Computed values

According to r2SCAN, MnRhGa [No. 194] has a Bader partial charge averaged over Mn sites of 0.71 e, a Bader partial charge averaged over Rh sites of -0.96 e and a Bader partial charge averaged over Ga sites of 0.25 e.
According to r2SCAN, Cu2Au8Zn3 [No. 65] has a density of states at the Fermi level with spin-orbit coupling of 0.25 per eV per atom.
According to r2SCAN, BaCaLa2In4 [No. 166] has a magnitude of the Ca quadrupole coupling constant of 0.111 MHz, a highest nuclear quadrupole resonance frequency of calcium of 0.024 MHz, an electric field gradient Vzz at La of 1.59 ×10²¹ V/m², a η of the EFG at La of 0.00, a magnitude of the La quadrupole coupling constant of 7.91 MHz and a highest nuclear quadrupole resonance frequency of lanthanum of 1.70 MHz.
According to r2SCAN, Ac2MgMnS6 [No. 14] has a S 3p-band center vs. VBM (occupied states) of -2.20 eV.
At the r2SCAN level, ScMgIr2 [Fm-3m] shows a wavelength at the reflectance minimum of 540 nm and a reflectivity at the dip wavelength of 45 %.
At the r²SCAN+U level, MgMn3F8 [No. 221] shows an electron DOS effective mass of 0.50 m0, an effective density of states in the conduction band at 300 K of 8.9e+18 per cm³, an energy separation to the next conduction band of the same spin of 1.15 eV, an effective hole mass of 10 m0, a valence band DOS mass of 8.0 m0 and an effective density of states in the valence band at 300 K of 5.6e+20 per cm³.
At the r2SCAN level, Ag14ZnAl [No. 38] shows a ρλ along the worst axis of 12.3 ×10⁻¹⁶ Ω m².
According to r²SCAN+U, distorted infinite-layer CaFeO2 has a Bader partial charge averaged over Ca sites of 1.56 e, a Bader partial charge averaged over Fe sites of 1.28 e and a Bader partial charge averaged over O sites of -1.42 e.
At the r²SCAN+rVV10 level, Y6SiTe5 [No. 12] shows an elastic stiffness C46 of 19.1 GPa.
At the r2SCAN level, Y2GeNbN5 [No. 36] shows an effective mass of holes in the c direction of 0.62 m0, a hole eff. mass (a direction) of 0.81 m0 and an effective hole mass parallel to b of 1.9 m0.
According to r2SCAN, thallium dihydrogen phosphite [No. 33] has an effective mass of holes in the c direction of 2.1 m0, a hole eff. mass (a direction) of 3.0 m0 and an effective hole mass parallel to b of 4.0 m0.
According to r2SCAN, YPd2Ga3 [No. 63] has an optical reflectivity R at 450 nm of 50 %, an optical reflectivity R at 550 nm of 50 %, an optical reflectivity R at 633 nm of 55 % and an optical reflectivity R at 650 nm of 55 %.
At the r2SCAN level, TaCo2B2 [No. 139] shows a 5d orbital population per Ta atom (occupied states) of 3.8, a normalized first moment of the occupied Ta 5d projected density of states about EF of -3.73 eV, a 3d orbital population per Co atom (occupied states) of 7.8, a normalized first moment of the occupied Co 3d projected density of states about EF of -2.38 eV, a 2p orbital population per B atom (occupied states) of 2.7 and a normalized first moment of the occupied B 2p projected density of states about EF of -4.58 eV.
At the r2SCAN level, Ti2Rh9Pd [No. 123] shows an ε2^inter(0.5 eV) of 151, an ε2^inter(0.75 eV) of 106, an ε2^inter(1 eV) of 77, an ε2^inter(1.25 eV) of 60, an ε2^inter(1.5 eV) of 44 and an ε2^inter(2 eV) of 40.
According to r2SCAN, iron tetraphosphide [No. 15] has an energy separation ΔE to the next valence band of 0.00 eV.
According to r2SCAN, K2Hg2IrO6 [No. 12] has an electron DOS effective mass of 10 m0, an effective density of states in the conduction band at 300 K of 8e+20 per cm³, an energy separation to the next conduction band of the same spin of 0.35 eV, an effective hole mass of 18 m0, a valence band DOS mass of 17 m0 and an effective density of states in the valence band at 300 K of 1.7e+21 per cm³.
At the r²SCAN with spin–orbit coupling level, H3O2 [No. 15] shows a r²SCAN energy gap with spin-orbit interaction of 4.54 eV.
According to r²SCAN+rVV10, C16H13ClN2S [No. 2] has a volume per atom of 10 Å^3/atom.
According to r2SCAN, Y5MgCu4 [P4/mmm] has an elastic stiffness C11 of 107 GPa, an elastic stiffness C12 of 46.0 GPa, an elastic stiffness C13 of 44.8 GPa, an elastic stiffness C33 of 84.7 GPa, an elastic stiffness C44 of 37.1 GPa and an elastic stiffness C66 of 33.2 GPa.
At the r²SCAN+rVV10 level, CuGaP2Cl4 [No. 68] shows a formation energy of -0.9 eV atom⁻¹.
According to r²SCAN+rVV10, SrLa2SnN [No. 123] has a real part of the dielectric function at 633 nm of 7.7 and an ε2 at 633 nm of 11.
According to r2SCAN, Y4Pd3Au [No. 25] has a ρλ along the worst axis of 29.2 ×10⁻¹⁶ Ω m².
At the r2SCAN level, La5Ag3 [P63/mcm] shows a calculated E_gap of 0.0 eV.
At the r²SCAN+rVV10 level, NpTeCl9 [P-1] shows a Bader partial charge averaged over Np sites of 2.34 e, a Bader partial charge averaged over Te sites of 1.88 e and a Bader partial charge averaged over Cl sites of -0.47 e.